{"formula": "interface between Ge0.8Si0.2O2 and 4H-SiC", "xc": "dielectric-dependent PBE0", "remark": "a learned potential made the glass", "calculated insulator gap [eV]": 7.137}